Computed values

According to a photovoltaic cell's simulation (drift-diffusion, with HSE06's gap and AMSET on r2SCAN's bands), Cd₃STe₂ [Cmc2₁] (light: sun, lifetime: 1, gap: HSE06, bands: semilocal) has a solar-to-electric conversion efficiency of 18.1 %, an open-circuit voltage (VOC) in sunlight of 0.92 V, a short-circuit photocurrent normalised to incident solar power of 251 mA/W and a fill factor under solar illumination of 79 %.